First-principles data

Within rSCAN, NbPdGe (niobium palladium germanide) (#194) is found to have a DOS within ~0.2 eV of E$_F$ of 0.553 states/eV per atom.